With rVV10, we obtain for C3H20N4Se10 (space group Fmm2) an E_form of 0.0 eV per atom.
Calculations on SrCuMnGe2 (space group F222) (F222 order) with DFT (PBEsol) (remark: not the ground state) yield an electronic density of states near the Fermi level (within about 0.4 eV) of 0.571 states/eV per atom, an electron spin polarization in an energy window around E_F of -3.06 %, a maximum site-projected spin moment of 2.848 μB and a total-energy difference E − E(ordered I-4m2) of 11.18 meV atom⁻¹.
With SevenNet-l3i5 (machine-learned potential), we obtain for Co4AuGa5 (space group P4/mmm) a cell volume per atom of 13 Å³ per atom.
Calculations on Hf2VS6 (space group R-3) (-3% biaxial strain in the (0001) plane) with PBEsol+DMFT yield a largest persistent d-electron local moment in the paramagnet of 0.937 μB, a maximum short-time (τ = 0) d-shell moment of 1.899 μB and a quasiparticle mass enhancement 1/Z of 1.758.
With mTASK, we obtain for SiCl3 (space group R-3) a theoretical band gap of 7.1 eV.
Calculations on Sc2Ni4AlSi3 (space group P-4m2) with vdW-DF-C09 yield a theoretical band gap of 0.0 eV.
Calculations on BeCd2SSe2 (space group Imm2) with DFT (PBEsol) (remark: doubtful) yield a static relative permittivity of 11.
With r2SCAN meta-GGA, we obtain for SnPbGe3Si (space group Cm) (Cm order with 71% unlike pairs) an electronic density of states near the Fermi level (within about 0.4 eV) of 0.061 states/eV per atom.